Calculated properties

Crystal	Case	Theory	Result
zinc blende GaN with Zn on 25% of the cation sites and W on 8.33% of the cation sites	stress-free, one quasi-random Ga32Zn12W4N48 cell	r2SCAN+rVV10	N effective coordination number 3.8; average bond length lav of N 1.952 angstrom
layered hexagonal (held flat) GaN with Sr on 4.17% of the cation sites and Si on 4.17% of the cation sites	stress-free, one quasi-random Ga44Sr2Si2N48 cell	r2SCAN+rVV10	N effective coordination number 3.5; average bond length lav of N 1.941 angstrom
rocksalt-structured AlN with 25% of its cation sites taken by Be and 25% by Ge	zero pressure, one Al24Be12Ge12N48 SQS	r2SCAN+rVV10	N effective coordination number 4.9; average bond length lav of N 1.944 angstrom
zinc blende AlN with Be on 25% of the cation sites and Sn on 25% of the cation sites	stress-free, one quasi-random Al24Be12Sn12N48 cell	r2SCAN+rVV10	N effective coordination number 3.8; average bond length lav of N 1.905 angstrom
planar-constrained hexagonal h-AlN with 16.7% of the cations replaced by Zn and 16.7% by Hf	pinned to the wurtzite polymorph's (0001) surface mesh, biaxial in-plane strain of +1%, cation disorder from a single Al32Zn8Hf8N48 SQS	r2SCAN+rVV10	N effective coordination number 3.6; average bond length lav of N 1.901 angstrom
rock-salt phase of Al0.75Sc0.25N containing 8.33 at.% Be (cation basis) and 8.33 at.% O (anion basis)	zero pressure, one Al32Sc12Be4N44O4 SQS	r2SCAN+rVV10	N effective coordination number 5.4; average bond length lav of N 2.036 angstrom; O effective coordination number 4.3; average bond length lav of O 2.039 angstrom
layered hexagonal (held flat) AlN with Mg on 16.7% of the cation sites and Si on 16.7% of the cation sites	clamped to the wurtzite phase's (0001) plane at 0% biaxial strain, one quasi-random Al32Mg8Si8N48 cell	r2SCAN+rVV10	N effective coordination number 3.4; average bond length lav of N 1.813 angstrom